DFT results

Within r²SCAN, from the Fermi surface, CaCu4In [F-43m, #216] is found to have a directionally averaged Drude plasma energy of 5.12 eV.
ZrAs2 [Pnma] was studied in r²SCAN, from the Fermi surface, where its directionally averaged Drude plasma energy equals 1.76 eV.
Within r²SCAN, from the Fermi surface, Pt2Ge3 [Pnma, #62] is found to have a directionally averaged Drude plasma energy of 3.84 eV.
HfGe [Cmcm] was studied in r²SCAN, from the Fermi surface, where its directionally averaged Drude plasma energy equals 3.77 eV.
Ba2Ag3Hg2 [Cmcm, #63] was studied in r²SCAN, from the Fermi surface, where its directionally averaged Drude plasma energy equals 3.21 eV.
Within r²SCAN, from the Fermi surface, Th3P4-type La3Se4 is found to have a directionally averaged Drude plasma energy of 2.00 eV.
Ge2Se3 [R-3m] was studied in r²SCAN, from the Fermi surface, where its directionally averaged Drude plasma energy equals 3.96 eV.
Within r²SCAN, from the Fermi surface, Li6Au3In [P2_1/m, #11] is found to have a directionally averaged Drude plasma energy of 3.64 eV.